Simulation summary

ωB97X-D3(BJ) run on gaseous TaEtCl3, name: trichloro(ethyl)tantalum finished: largest Cl-Ta-Cl angle = 128 degrees
ωB97X-D3(BJ) run on gaseous TaCl4Br⁺, doublet, cation of: bromotetrachlorotantalum finished: largest Cl-Ta-Cl angle = 123 degrees